{"compound": "(100) Hf5N4 surface", "space_group": "I4/m", "system": "14.2 Å film", "method": "BLYP", "remark": "doubtful: it includes the strain energy of another functional's geometry", "surface energy [J/m2]": 1.8}
{"compound": "(010) Ti2Cu3Al surface", "space_group": "Cmmm", "system": "12.7 Å film", "method": "PET-OMat-S (machine-learned potential)", "surface energy [J/m2]": 1.8}